Computed values

Task: estimate the DFT (r2SCAN) result for CaCu5-type YCu5 (space group P6/mmm).
Answer: partial DOS of Y 4d states at EF per eV and Y atom 0.84 and partial DOS of Cu 3d states at EF per eV and Cu atom 0.13

Q: What does r2SCAN+U give for AgScCr₂O₇ (space group #5)?
A: The partial DOS of Ag 4d states at EF per eV and Ag atom is 0.046, the partial DOS of Sc 3d states at EF per eV and Sc atom is 0.014, the partial DOS of Cr 3d states at EF per eV and Cr atom is 0.095 and the partial DOS of O 2p states at EF per eV and O atom is 0.030.

Task: estimate the DFT (r2SCAN) result for Hf₅Co₄In (space group #123).
Answer: partial DOS of Hf 5d states at EF per eV and Hf atom 0.63, partial DOS of Co 3d states at EF per eV and Co atom 0.22, partial DOS of In 5s states at EF per eV and In atom 0.011 and partial DOS of In 5p states at EF per eV and In atom 0.29

Task: estimate the DFT (r2SCAN) result for Hf₄PdCuP₂ (space group #6).
Answer: partial DOS of Hf 5d states at EF per eV and Hf atom 0.77, partial DOS of Pd 4d states at EF per eV and Pd atom 0.23, partial DOS of Cu 3d states at EF per eV and Cu atom 0.15 and partial DOS of P 3p states at EF per eV and P atom 0.077